- CoFe6Ir (space group Cmmm): r²SCAN sizes of spin moments (with spin-orbit coupling, Co) 1.98 μB, sizes of spin moments (with spin-orbit coupling, Ir) 0.76 μB, net spin moment (with spin-orbit coupling) 19.42 μB per formula unit
- Sc10Sn3Sb3 (space group P-62m): r²SCAN log moment slope with log volume 1.04, hydrostatic bulk modulus 78.0 GPa
- InIr2Mg2 (space group P4/mbm): r²SCAN colour CIELAB (L*) 79, colour CIELAB (a*) 4, colour CIELAB (b*) 10, colour CIELAB (C*) 11
- Ga4Ru5Zr (space group P4/mmm): r²SCAN electrons per atom (filled shells, Zr 4d) 2.9, band centre from the Fermi level (filled shells, Zr 4d) -2.71 eV, electrons per atom (filled shells, Ru 4d) 7.4, band centre from the Fermi level (filled shells, Ru 4d) -2.09 eV, electrons per atom (filled shells, Ga 4s) 1.0, band centre from the Fermi level (filled shells, Ga 4s) -7.35 eV